Pd5AgTe in P4/mmm, tetragonal
functional: PET-OMat-S (machine-learned potential)
ΔHf: -0.18 eV atom⁻¹

BaLaCuO4 in I4mm, tetragonal
functional: r2SCAN meta-GGA
ΔHf: -2.41 eV atom⁻¹

Ca4TeSF4 in C2/m, monoclinic
functional: DFT (PBEsol)
ΔHf: -3.05 eV atom⁻¹

HfTiMoPt in P4mm, tetragonal
functional: HSE06 hybrid DFT
ΔHf: -0.67 eV atom⁻¹

SrPdP in P6_3/mmc, hexagonal
functional: DFT (PBEsol)
ΔHf: -1.04 eV atom⁻¹

Al5P2As3 in I-4m2
functional: r2SCAN+D4
ΔHf: -0.66 eV atom⁻¹

L12 AuPd3 in Pm-3m, cubic
functional: PET-OMat-S (machine-learned potential)
ΔHf: -0.07 eV atom⁻¹

NaBiSSe in R3m
functional: r2SCAN meta-GGA
ΔHf: -0.87 eV atom⁻¹

Sn2CSi5 in P-42m, tetragonal
functional: r2SCAN meta-GGA
ΔHf: 0.40 eV atom⁻¹

SrAg2O2 in P-3m1, trigonal
functional: HSE06 hybrid DFT
ΔHf: -1.00 eV atom⁻¹

BaNi2As2 in P-3m1, trigonal
functional: HSE06 hybrid DFT
ΔHf: -0.56 eV atom⁻¹

In4AlGaN4Sb2 in P1
functional: r2SCAN meta-GGA
ΔHf: -0.14 eV atom⁻¹

Au2B in P6_3/mmc, hexagonal
functional: HSE06 hybrid DFT
ΔHf: 0.57 eV atom⁻¹

Li2MgHgSb2 in P-4m2, tetragonal
functional: SOGGA
ΔHf: -0.38 eV atom⁻¹

WMoSi2 in Imm2, orthorhombic
functional: HSE06 hybrid DFT
ΔHf: -0.19 eV atom⁻¹

Cu2ZnSiSTe3 in Cm, monoclinic
functional: DFT (PBEsol)
ΔHf: -0.22 eV atom⁻¹